Simulation summary

Compound & Case & Functional & Remark & Core-level Al 2p3/2 binding-energy shift (relative to the substrate's own line) [eV] \\
\hline
amorphous Al₂O₃ with a surface OH density of 7.2 nm⁻² & surface Al atom (bonded to 5 O, and to O of the adsorbate; 1.9 Å below the adsorbate-free surface's top heavy atom) beside intact adsorbed tBuCOOH, coverage = 0.90/nm2 & PBEsol ΔSCF on r²SCAN+rVV10 geometries & one small patch, and a learned potential made the glass; the surface is metastable, as it has a lower form & 0.77 \\